DFT results

Compound	Space group	Functional	Modulus of elasticity in shear [GPa]	Young's modulus E [GPa]	Poisson ratio (ν)	Theoretical density [g/cc]	Bulk modulus B [GPa]	Universal anisotropy index (5G_V/GR + KV/KR − 6)
La2PdInO6	#14	DFT (r2SCAN)	52.9	143	0.35	7.23	155	0.18
Zr2Cu7	#12	DFT (r2SCAN)	52.5	141	0.34	8.42	151	0.97